compound  space group  system  theory  lowest optical phonon at the zone centre (negative if imaginary) [cm⁻¹]
Y2GaInN4  R3m, rhombohedral  -  MACE-MPA-0+D3(BJ) (machine-learned potential)  49.43
Zn3SeTe2  P3m1, trigonal  -  PET-OMAD-S+D3(BJ) (machine-learned potential)  26.06
wurtzite InAs  P63mc  -  GFN1-xTB (tight binding)  15.19
titanium aluminide  P-6m2, hexagonal  ε_biax = -2% in the (0001) plane  DFT-LDA  186.1
ReMn2Cu3Al6  C2/m, monoclinic  -  PET-OMat-S (machine-learned potential)  87.95
In3BN4  Cm, monoclinic  -  DFT-LDA  -459.2
AuCu3-type ThSn3  Pm-3m  -  GGA-PBEsol  79.20
scheelite strontium tungstate  -  at a pressure of 2 GPa  GGA-PBE  73.75
KBiHf2O6  C2/m, monoclinic  -  r²SCAN+D3(BJ)  -46.56
MgGa2P2  R-3m, rhombohedral  -  MACE-MPA-0 (machine-learned potential)  72.07
HfWMo2N4  C2/m, monoclinic  -  SevenNet-l3i5 (machine-learned potential)  37.20
TiSSe  -  sheet  GGA-PBEsol  127.1